Formula, Method, Smallest direct energy gap from single-shot GW with r²SCAN orbitals and eigenvalues [eV], Smallest vertical gap minus band gap by single-shot GW on r2SCAN orbitals [eV]
o-phosphorus pentoxide, G0W0@r2SCAN, 9.82, 0.00